Simulation summary

Q: What does r²SCAN+rVV10 give for the reaction La-O + HBr → La-Br + H-O of one molecule with one La-O bond in La2O3 with an amorphous structure (one representative 2.48 Å bond, the attacked lanthanum having 7 O neighbours and the leaving O having 4 La neighbours at 93°, 98° and 103° from the bond, in the reacted configuration) (remark: a learned potential made the glass; other bonds change too; the molecule falls apart with no barrier; the attacked bond doesn't fully break)?
A: The La(attacked)–O(leaving) distance is 2.60 Å, the La–Br distance (attacked atom to the molecule's Br) is 3.10 Å, the internuclear distance r from the transferred H to the Br of the attacking molecule is 2.42 Å and the distance between the leaving-group oxygen and the transferring hydrogen is 0.97 Å.